Hf$_{3}$IrAl$_{3}$Si$_{2}$ (No. 189), (10$\bar{1}$0) face, 11.3 Å slab / MGGAC / calculated band gap: 0.0 eV